## Lu2Hf2O7 (space group C2/m), interstitial S
the study of a defect (r²SCAN, against HSE06's band edges) results
defect formation energy at mid-gap under the most favorable growth conditions: 1.70 eV
energy to form the interstitial from its elemental reservoir at a mid-gap Fermi level: 1.70 eV

## HgAg2GeTeSe3 (space group Cm, #8), point defect Cu_i
the study of a defect (r²SCAN+rVV10, against HSE06's band edges) results
defect formation energy at mid-gap under the most favorable growth conditions: 0.55 eV
energy to form the interstitial from its elemental reservoir at a mid-gap Fermi level: 0.32 eV

## PdGe64 (space group R-3m, #166), point defect F_i
the study of a defect (r²SCAN, against HSE06's band edges) results
defect formation energy at mid-gap under the most favorable growth conditions: 1.09 eV
energy to form the interstitial from its elemental reservoir at a mid-gap Fermi level: -2.19 eV

## LaBiV2O8 (space group I-4m2), Si on V's site
the study of a defect (r²SCAN, against HSE06's band edges, with one trapped carrier's self-interaction removed) results
defect formation energy at mid-gap under the most favorable growth conditions: 0.47 eV

## SnMgAsP (space group I212121, #24), point defect Ne_i
the study of a defect (r²SCAN+rVV10, against HSE06's band edges) results
defect formation energy at mid-gap under the most favorable growth conditions: 1.05 eV
energy to form the interstitial from its elemental reservoir at a mid-gap Fermi level: 1.05 eV

## post-perovskite MgGeO3 (space group Cmcm, #63), point defect Pt_Ge
the study of a defect (r²SCAN, against HSE06's band edges, with one trapped carrier's self-interaction removed) results
defect formation energy at mid-gap under the most favorable growth conditions: 0.31 eV

## bixbyite In2O3 (space group Ia-3), interstitial Cu
the study of a defect (r²SCAN, against HSE06's band edges) results
defect formation energy at mid-gap under the most favorable growth conditions: 1.33 eV
energy to form the interstitial from its elemental reservoir at a mid-gap Fermi level: 1.33 eV

## HfZnN2 (space group P3m1, #156), point defect P_i
the study of a defect (r²SCAN, against HSE06's band edges) results
defect formation energy at mid-gap under the most favorable growth conditions: 5.12 eV
energy to form the interstitial from its elemental reservoir at a mid-gap Fermi level: 3.31 eV

## beta-TaBiO4, point defect S_i
the study of a defect (r²SCAN, against HSE06's band edges) results
defect formation energy at mid-gap under the most favorable growth conditions: 3.11 eV
energy to form the interstitial from its elemental reservoir at a mid-gap Fermi level: 2.88 eV

## LaBiO4 (space group C2/c), interstitial Cl
the study of a defect (r²SCAN, against HSE06's band edges) results
defect formation energy at mid-gap under the most favorable growth conditions: 2.96 eV
energy to form the interstitial from its elemental reservoir at a mid-gap Fermi level: 1.76 eV

## Bi4As2S3 (space group P-3m1, #164), point defect Co_i
the study of a defect (r²SCAN+rVV10, against HSE06's band edges) results
defect formation energy at mid-gap under the most favorable growth conditions: 1.24 eV
energy to form the interstitial from its elemental reservoir at a mid-gap Fermi level: 0.30 eV

## ordered In0.25Ga0.75N (space group Cm, #8), point defect Cr_Ga
the study of a defect (r²SCAN, against HSE06's band edges) results
defect formation energy at mid-gap under the most favorable growth conditions: 0.54 eV
formation energy of the defect on its preferred site (Fermi level at midgap, most favourable chemical potentials): 0.45 eV

## HgMg2Te3 (space group Cc, #9), point defect Na_i
the study of a defect (r²SCAN+rVV10, against HSE06's band edges) results
defect formation energy at mid-gap under the most favorable growth conditions: 0.50 eV
energy to form the interstitial from its elemental reservoir at a mid-gap Fermi level: -1.05 eV

## ilmenite TiMgO3, point defect H_i
the study of a defect (r²SCAN, against HSE06's band edges, with one trapped carrier's self-interaction removed) results
defect formation energy at mid-gap under the most favorable growth conditions: 0.49 eV

## CdCuAgGeSe4 (space group I-4, #82), point defect Ni_i
the study of a defect (r²SCAN, against HSE06's band edges) results
defect formation energy at mid-gap under the most favorable growth conditions: 1.53 eV
energy to form the interstitial from its elemental reservoir at a mid-gap Fermi level: 1.00 eV

## Ag2In2Se3S (space group C2), interstitial Ag
the study of a defect (r²SCAN+rVV10, against HSE06's band edges) results
defect formation energy at mid-gap under the most favorable growth conditions: 0.67 eV
energy to form the interstitial from its elemental reservoir at a mid-gap Fermi level: 0.67 eV

## InGa7As8 (space group F-43m), interstitial C
the study of a defect (r²SCAN, against HSE06's band edges) results
defect formation energy at mid-gap under the most favorable growth conditions: 4.42 eV
energy to form the interstitial from its elemental reservoir at a mid-gap Fermi level: 4.42 eV

## La2O4 (space group C2/m, #12), point defect Cl_i
the study of a defect (r²SCAN, against HSE06's band edges, with one trapped carrier's self-interaction removed) results
defect formation energy at mid-gap under the most favorable growth conditions: 2.32 eV
energy to form the interstitial from its elemental reservoir at a mid-gap Fermi level: 0.78 eV

## V2Zn4O9 (space group P21, #4), point defect Na_Zn
the study of a defect (r²SCAN, against HSE06's band edges, with one trapped carrier's self-interaction removed) results
defect formation energy at mid-gap under the most favorable growth conditions: 0.70 eV

## wurtz-stannite CdCu2SiSe4, point defect Mg_i
the study of a defect (r²SCAN, against HSE06's band edges) results
defect formation energy at mid-gap under the most favorable growth conditions: 2.63 eV
energy to form the interstitial from its elemental reservoir at a mid-gap Fermi level: 0.27 eV

## ordered BeSnAs0.5P1.5 (space group C2, #5), point defect In_Sn
the study of a defect (r²SCAN, against HSE06's band edges) results
defect formation energy at mid-gap under the most favorable growth conditions: 0.21 eV
formation energy of the defect on its preferred site (Fermi level at midgap, most favourable chemical potentials): 0.21 eV

## M-TaYO4, point defect Co_i
the study of a defect (r²SCAN, against HSE06's band edges) results
defect formation energy at mid-gap under the most favorable growth conditions: 1.78 eV
energy to form the interstitial from its elemental reservoir at a mid-gap Fermi level: 1.78 eV

## Ga3AsTe2Se (space group Cm, #8), point defect Ge_As
the study of a defect (r²SCAN+rVV10, against HSE06's band edges) results
defect formation energy at mid-gap under the most favorable growth conditions: 0.60 eV

## Be4CdTe5 (space group I-4m2, #119), point defect P_Te
the study of a defect (r²SCAN+rVV10, against HSE06's band edges) results
defect formation energy at mid-gap under the most favorable growth conditions: -0.06 eV
formation energy of the defect on its preferred site (Fermi level at midgap, most favourable chemical potentials): -0.06 eV

## PtGe64 (space group R-3m, #166), point defect Li_i
the study of a defect (r²SCAN, against HSE06's band edges) results
defect formation energy at mid-gap under the most favorable growth conditions: 0.90 eV
energy to form the interstitial from its elemental reservoir at a mid-gap Fermi level: -0.16 eV

## monoclinic TaLaO4, point defect Ge_Ta
the study of a defect (r²SCAN, against HSE06's band edges) results
defect formation energy at mid-gap under the most favorable growth conditions: 0.69 eV

## orthorhombic Mo3Y2O12 (space group Pbcn, #60), point defect Cu_Y
the study of a defect (r²SCAN, against HSE06's band edges) results
defect formation energy at mid-gap under the most favorable growth conditions: 1.92 eV

## Cd5Se4S (space group P3m1), Sb on S's site
the study of a defect (r²SCAN+rVV10, against HSE06's band edges, with one trapped carrier's self-interaction removed) results
defect formation energy at mid-gap under the most favorable growth conditions: 1.15 eV

## W8Sn5O22 (space group P63/m, #176), point defect Ga_Sn
the study of a defect (r²SCAN, against HSE06's band edges) results
defect formation energy at mid-gap under the most favorable growth conditions: 1.40 eV

## MgAg2Br4 (space group I-42m, #121), point defect Se_Br
the study of a defect (r²SCAN+rVV10, against HSE06's band edges, with one trapped carrier's self-interaction removed) results
defect formation energy at mid-gap under the most favorable growth conditions: 0.84 eV

## yttrium gallium garnet (Ga5Y3O12), point defect Na_i
the study of a defect (r²SCAN, against HSE06's band edges, with one trapped carrier's self-interaction removed) results
defect formation energy at mid-gap under the most favorable growth conditions: 2.18 eV
energy to form the interstitial from its elemental reservoir at a mid-gap Fermi level: 1.23 eV

## ordered Cd0.5Zn0.5Te (space group I-42d, #122), point defect Sn_Te
the study of a defect (r²SCAN+rVV10, against HSE06's band edges) results
defect formation energy at mid-gap under the most favorable growth conditions: 1.86 eV